crystal, case, method, indium 5s content of the orbital containing the added electron in the fragmented negative ion [%], bromine 4p content of the orbital containing the added electron in the fragmented negative ion [%], indium 5p content of the orbital containing the added electron in the fragmented negative ion [%], excess-electron orbital weight outside the occupied shells of the isolated atoms (dissociated anion) [%], root-mean-square (RMS) radius of the attached electron's orbital in the fragmented anion [Å]
gaseous InBr3(OMe2), name: tribromo(dimethyl ether)indium, ωB97M-V//ωB97X-D3(BJ), 37, 37, 19, 6, 2.3